## titanium orthosilicate (TiSiO4) [No. 5]
HSE03 results
calculated direct gap E_g,dir: 5.211 eV

## rutile tin(IV) oxide, P = 4 GPa
HSE06@PBE results
calculated direct gap E_g,dir: 2.978 eV
experimental value: SnO2 (P42/mnm) at ambient pressure: band gap 3.6 eV (0 K)

## Hg2FI [No. 107]
GLLB-SC results
calculated direct gap E_g,dir: 3.645 eV

## Sn3Ge3N8 [No. 6], (001) plane strained biaxially by +3%
HSE06@PBE results
calculated direct gap E_g,dir: 1.937 eV

## GaAlAs2 [No. 156], P = 1 GPa
PBE0@PBE results
calculated direct gap E_g,dir: 2.306 eV

## In3AsSb2 [No. 44], +1.5% uniaxial strain parallel to [100]
HSE06 results
remark: doubtful: the gap is so narrow that the bands may be crossed or inverted
calculated direct gap E_g,dir: 0.098 eV

## tin(II) oxide (SnO), ultrathin sheet, in-plane ε_xx = ε_yy = -1.6%
HSE06@PBE results
calculated direct gap E_g,dir: 3.546 eV

## Au2BiScO4 [P-3m1], on the lattice of Au2BiGaO4
mBJ results
calculated direct gap E_g,dir: 1.665 eV

## Zn2SnGeO6 [No. 12], +2% uniaxial strain parallel to [001]
HSE06@PBE results
calculated direct gap E_g,dir: 3.211 eV

## GeSi5N8 [No. 82], uniaxially strained by +1.5% along [110], zero transverse strain
HSE06@PBE results
calculated direct gap E_g,dir: 5.345 eV

## HfZr2SiO8 [No. 12], -2% uniaxial strain parallel to [100]
MS2 results
calculated direct gap E_g,dir: 2.897 eV

## molybdenum(IV) selenide (MoSe2), ultrathin sheet
r2SCAN+rVV10 results
calculated direct gap E_g,dir: 1.568 eV